{"formula": "monoclinic zirconia", "case": "pair made of Y replacing Zr and Cl replacing O (Y(Zr)–Cl(O)), charge -1, spin 1/2, on the O site with 3 Zr at a mean 2.09 Å, about C1 symmetry, nucleus: Zr with 7 O at 2.06 to 2.29 Å, 5.56 Å from the atom with the most spin", "xc": "DD-PBE0 on HSE06 geometries", "site spin magnetisation (Voronoi-cell integration) [electrons]": 0.005}
{"formula": "alpha-Al2O3", "sg": "R-3c", "case": "Ga on Al's site next to Hf on Al's site, charge +1, atom: O with 2 Al at 1.87 to 1.88 Å, 1 Ga at 2.11 Å and 1 Hf at 2.11 Å, 2.1 Å from the defect", "xc": "r²SCAN", "ground-state Bader charge of O [e]": -1.53, "Δq_Bader(O) relative to the pristine bulk [e]": 0.15}
{"formula": "aqueous conversion of [V(C2H5NO2)(OH)(H2O)4]²⁺ (octahedral, triplet, ligand bound by 1 carboxyl O, protonated at amine N) to [V(C2H5NO2)(OH)(H2O)3]²⁺ (octahedral, triplet, ligand bound by 2 carboxyl O, protonated at amine N)", "case": "balanced by liquid water; ligand, in any protonation state: glycinate", "xc": "PBE0-D3(BJ)/SMD//B3LYP-D4 with no outer waters", "remark": "not checked against measurements", "change in standard Gibbs free energy at 25 °C [kJ mol⁻¹]": 15.5}
{"formula": "a-In-Zn-O (cation ratio In:Zn = 1:5)", "case": "O atom (bonded to 5 Zn; to 4 Zn without the defect; 3.53 Å from the defect) at an O vacancy with one H 4.0 Å away (charge -1; as H on metal; the missing O was bonded to 4 Zn; the metals nearest to the vacant site are In at 1.9 Å, Zn at 2.0 Å, Zn at 2.0 Å, Zn at 2.0 Å and In at 3.2 Å)", "xc": "r²SCAN", "remark": "not checked against measurements; a learned potential made the glass; it may ionize in a larger cell; metals trap two of the electrons, and in HSE06 such forms are almost never as stable as charge +1; without the cell's charged background, about 0.2 eV higher per unit of positive charge; with the core hole its sign may differ", "O 1s binding energy shift without final-state effects, relative to the O average in the defect-free film [eV]": -0.27, "ΔEB(O 1s, initial state) with respect to the same site in the defect-free cell [eV]": -0.33}
{"formula": "adsorbed CH₂CHCCH on Si–Ti-terminated C54-TiSi₂(131) (lattice constants ordered a < b < c)", "xc": "detailed balance with unit sticking on r2SCAN+rVV10//rev-vdW-DF2", "remark": "the same calculation in rev-vdW-DF2 missed its lab check on binding energies", "desorption rate constant at 200 °C, log10(k/s⁻¹)": -20.4, "desorption rate constant at 300 °C, log10(k/s⁻¹)": -13.5, "desorption rate constant at 400 °C, log10(k/s⁻¹)": -8.7}
{"formula": "HO₂⁻-mediated Si–H bond oxidation of the Si model cluster Si(SiH₃)₃–H in water", "case": "extra explicit H2O: 6, etchant: 1 mol/L, mechanism: one-step oxidation", "xc": "ωB97M-V/C-PCM//B3LYP-D4", "remark": "this method missed its lab check; probably too high, as this functional overestimates saddles with a long O-O bond", "ΔGTS vs. isolated reactants (Si–O + H–O formation, Si–H + O–O scission, T = 25 °C) [kJ mol⁻¹]": 97.1}
{"formula": "a Ga vacancy near the interface of SiO2 on the polar faces of GaN", "case": "0.6 Å into the GaN from interface 1, the Ga face, (0001), of GaN against SiO2, at a site bonded to 3 N + 1 O", "xc": "HSE06", "remark": "one site in one model; one charge is only metastable; includes a wider rearrangement of the stack; not converged with the cell's size; this method missed its lab check", "(+4/+3) charge transition level above the VBM of GaN [eV]": -0.22, "(+4/+3) charge transition level below the CBM of GaN [eV]": 3.43, "Et − Ev (+4/+3), a-SiO₂ [eV]": 0.82, "(+4/+3) charge transition level below the CBM of amorphous SiO₂ [eV]": 6.65}
{"formula": "polar orthorhombic hafnium oxide", "sg": "Pca2₁", "case": "pair made of Ta replacing Hf and Mg replacing Hf (Ta(Hf)–Mg(Hf)), charge -2, spin 1/2, about C1 symmetry, nucleus: Hf with 7 O at 2.04 to 2.23 Å, 3.45 Å from the atom with the most spin", "xc": "PBEsol on HSE06 geometries", "remark": "the electron may be partly the host's own", "site spin magnetisation (Voronoi-cell integration) [electrons]": 0.014}
{"formula": "clean Cr₂O₃(01-12) surface", "case": "reaction Cr* + CH3COOH(g) → Cr(CH3COO)* + H* (on O) at a top Cr atom (originally bonded to 5 O), 1.32 nm² slab cell", "xc": "rev-vdW-DF2//r2SCAN+rVV10", "remark": "not checked against measurements", "reaction energy ΔE for taking up the ligand [eV]": -2.26}
{"formula": "amorphous SiO₂ with 4.1 OH/nm²", "case": "band of the O-H stretch of hydrogen-bonded OH bonded to Hf (one mode per cell) at the reacting site before the step O-H* + O-Hf(OH)3* → (O)2Hf(OH)2* + H2O (earlier: HfCl4 binds at O-H and loses Cl as HCl, then H2O replaces the grafted group's Cl with OH, releasing HCl (three times)), 1.5 nm² per periodic cell", "xc": "r2SCAN+rVV10", "remark": "not checked against measurements; one small patch, and a learned potential made the glass", "surface-normal component of the infrared intensity per cell [km/mol]": 64}
{"formula": "a single Mo adatom on Al(111) with Zr in a quarter of its top layer", "xc": "r2SCAN+rVV10", "remark": "this method missed its lab check on metal adatoms; the adatom is metastable, as it's lower once it enters or rearranges the surface; functionals disagree on its spin; the added element's arrangement is assumed", "energy of adsorption from the free atom (negative for stable adsorption) [eV]": -2.274}
{"formula": "C replacing O, plus added H, near the interface of an amorphous SiO₂ layer on amorphous InGaZnO₄", "case": "at a depth of 1.2 Å in amorphous SiO₂ from interface 1", "xc": "HISS", "remark": "one site in one model; one charge is only metastable; the passivant doesn't stay bonded at the defect; a nearby site is lower; a lower state of another sort isn't counted; includes a wider rearrangement of the stack; an unsure charge correction; its depth differs with its charge; the same calculation in HSE06 missed its lab check", "Et − Ev (+3/+2), a-InGaZnO₄ [eV]": 3.83}
{"formula": "SiH3Cl adsorbed on Ru/Si-terminated CsCl-type RuSi(110) precovered with 6.2 CO per nm²", "case": "slab cell with a surface area of 0.97 nm²", "xc": "rev-vdW-DF2", "remark": "it may split as it lands", "nearest surface Ru distance from adsorbate Si [Å]": 2.46, "shortest bond from adsorbate Si to surface Si [Å]": 2.92, "nearest surface Ru distance from adsorbate H [Å]": 1.70, "maximum Si-H bond length within the adsorbate [Å]": 1.74, "Si–Cl bond length in the adsorbate [Å]": 2.08}
{"formula": "a-In-Zn-O (cation ratio In:Zn = 2:1)", "case": "O atom (bonded to 3 In and 1 Zn at 2.13 to 2.32 Å), pristine, quenched model 5", "xc": "r²SCAN", "remark": "such values missed their lab check; a learned potential made the glass", "C_Q(¹⁷O) [MHz]": 4.48, "quadrupole asymmetry parameter η": 0.56}
{"formula": "*OCFO → *CO₂ + *F over Cu(111)", "xc": "harmonic transition-state theory on rev-vdW-DF2", "remark": "this method missed its lab check on barriers", "log10 of the rate constant of the forward reaction in s⁻¹ at 200 °C": 8.1, "log10 of the rate constant of the forward reaction in s⁻¹ at 300 °C": 9.1, "log10 of the rate constant of the forward reaction in s⁻¹ at 400 °C": 9.8, "log10 of the reverse rate constant in s⁻¹ at 300 °C, per site at unit coverages": 5.4}
{"formula": "zincblende gallium phosphide", "sg": "F-43m", "case": "pair made of S replacing P and Cd replacing Ga (S(P)–Cd(Ga)), lowest-energy configuration for each charge state", "xc": "r²SCAN", "remark": "not checked against measurements", "lowest eigenvalue of the elastic dipole tensor in charge state 0 (positive for lattice expansion) [eV]": 4.6, "middle principal value of the elastic dipole tensor Pij at q = 0 (positive = expands the crystal) [eV]": 5.5, "largest eigenvalue of the defect force-dipole tensor at charge 0 (positive when the defect expands the lattice) [eV]": 5.5}